First-principles data

Task: estimate the BEEF-vdW on rev-vdW-DF2 geometries result for an ordered monolayer of the phosphonic acid C8H19O3P (R-PO(OH)2 → RPO3H* + H*, R = octyl, H* on a surface anion) on bare rutile TiO2(110) (remark: this kind of calculation missed its lab check; sensitive to the slab's thickness; at one density or more, not every molecule is bonded to the surface; at one density or more, protons moved, so the layer isn't quite the equation's product).
Answer: surface density that minimises the energy per adsorbed molecule (2.61, 3.49 and 5.23 compared) 2.61 molecules/nm²

Q: What does optB88-vdW//r2SCAN+rVV10 give for the reaction [C4H9S]* + TiCl4 → Cl* + [C4H9S]TiCl3 at a full inhibitor layer of butanethiol (bound by BuSH → C4H9S* + ½ H2; 5.6 per nm²), less one molecule per cell, on bare (100) face of TiN (A = 1.78 nm² per cell) (remark: not checked against measurements; the reference layer relaxed to a lower form)?
A: The ΔE$_{rxn}$ (separated reactants → separated products) is 0.65 eV.

Q: What does r2SCAN + Boltzmann transport with a constant mean free path give for YPt$_2$ (Fd-3m) (at the r2SCAN equilibrium geometry) (remark: this method missed its lab check; the bands' parts of the mean Hall coefficient nearly cancel, so unequal scattering could change even its sign)?
A: The n$_H$(295 K) from the magnitude of the mean Hall coefficient is 2.43 ×10²² cm⁻³ and the 295 K Hall mobility per nm of MFP is 1.44 cm²/Vs.

Task: estimate the rev-vdW-DF2 result for H loss from adsorbed MoO$_2$(NH$_3$)Cl$_2$ to give MoO$_2$(NH$_2$)Cl$_2$* and H* on β-Mo$_2$N(001) with Mo/N termination (remark: this method puts whole depositions too far uphill).
Answer: energy change of the surface reaction, each species adsorbed on its own 0.31 eV

Task: estimate the PBEsol (partly with r2SCAN force constants) + T-matrix and Boltzmann transport result for V on In's site in bixbyite In2O3 (Ia-3) (C2-symmetric In site, charge +2, no free-carrier scattering, 1e20 defects/cm³) (remark: the same calculation in r2SCAN missed its lab check on dopants that give free carriers).
Answer: lattice thermal conductivity κ$_L$ at room temperature in the mass-only approximation for defect scattering 12.4 W/mK

Q: What does r2SCAN+rVV10 give for a vacuum-separated HfO$_2$ (111) slab containing 5 cation planes and constructed from the nonpolar orthorhombic structure (space group Pbcn) (planes indexed using lattice constants 4.9, 5.7, 5.2 Å, after adsorption of 4 H$_2$O on each face of the 48 Å² cell) (remark: not checked against measurements; some molecules are loosely bound and turn easily; sensitive to the arrangement of H; the k-mesh can miss a band edge)?
A: The IE (higher-E$_{vac}$ face) is 7.27 eV, the ionisation potential referenced to the lower of the two faces' vacuum levels is 6.85 eV, the electron affinity (E$_{vac}$ − E$_C$), higher-E$_{vac}$ face is 1.90 eV, the E$_{EA}$ on the low-vacuum-level side of the slab is 1.48 eV and the theoretical bandgap energy (counting any surface states) is 5.4 eV.

Q: What does HSE06 on r2SCAN geometries give for an In atom (neighbours O at 2.05, 2.10, 2.17, 2.18 and 2.20 Å; nearest metal Zn at 3.00 Å; 3.73 Å from the defect) at interstitial H (charge +1; as a hydroxyl; nearest metals Zn at 2.3 Å, Zn at 2.3 Å, Zn at 2.7 Å, Zn at 2.7 Å and Ga at 2.8 Å) in amorphous indium gallium zinc oxide with an atomic ratio of In:Ga:Zn = 2:1:3 (remark: such values missed their lab check, which had only other elements; a learned potential made the glass)?
A: The indium-115 quadrupolar coupling C_Q is 37 MHz and the EFG asymmetry parameter η is 0.74.

Q: What does r2SCAN+rVV10 give for polar orthorhombic (Pca21) ZrO2 with Al on 6.25% of the cation sites, compensating vacancies on 1.56% of the O sites and uncompensated vacancies on 1.56% of the O sites (stress-free, one quasi-random Zr30Al2O62 cell, single domain, axis 1 the long one and 3 along the polarization as counted from fluorite) (remark: not checked against measurements)?
A: The thin-film piezoelectric coefficient d33,f along c, substrate-clamped is -5.89 pm/V.